First-principles data

Calculations on the (0 0 1) surface plane of HfMgSb in P4/nmm (14.7 Å film) with PET-MAD-S 1.6 (machine-learned potential) yield a surface energy of 0.68 J/m2. With r2SCAN, we obtain for the (101) surface of Ti3Pd4 in I4/mmm (9.6 Å film) a surface energy of 2.01 J/m2. With r2SCAN, we obtain for the (101) surface of Sc5In4Ga in P4/mmm (9.4 Å film) a surface energy of 1.37 J/m2. With SevenNet-0 (machine-learned potential), we obtain for the (0 0 1) surface plane of Ag₄Zr in Immm (7.3 Å film) a surface energy of 0.95 J/m2. Calculations on the (110) surface of Ti3TaCoAl5 in P4mm (4.0 Å film) with EAM (force field) yield a surface energy of 1.29 J/m2. With SevenNet-l3i5 (machine-learned potential), we obtain for the (100) surface of SrZnAsF in P4/nmm (8.1 Å film) a surface energy of 0.56 J/m2. Calculations on the (10-10) surface of Mg5Bi in P-62m (19.2 Å film) with HSE06 (remark: doubtful: it includes the strain energy of another functional's geometry) yield a surface energy of 0.66 J/m2. Calculations on the (11-20) surface plane of Ni₂Co₃Ir in P3m1 (5.1 Å film) with PBEsol yield a surface energy of 2.84 J/m2. Calculations on the (1 0 1) surface plane of CuAu₄ in I4/mmm (11.3 Å film) with HSE06 (remark: doubtful: it includes the strain energy of another functional's geometry) yield a surface energy of 1.11 J/m2. In experiments on Cu0.2Au0.8 (alloy), the mean surface energy is 1.14 J/m² (1123 K). With r2SCAN+D3(BJ)-ATM, we obtain for the (10-11) surface of La2Pd6Sn in P-3m1 (11.6 Å film) a surface energy of 1.36 J/m2. With PBEsol, we obtain for the (11-20) surface plane of RbGeVCl₆ in P312 (6.5 Å film) a surface energy of 0.10 J/m2. Calculations on the (1 1 0) surface plane of rock-salt InAs in Fm-3m (12.0 Å film) with PBEsol yield a surface energy of 0.63 J/m2. As measured, InAs (F-43m) has a surface energy of 0.43 J/m² (single crystal, (110) face, indentation).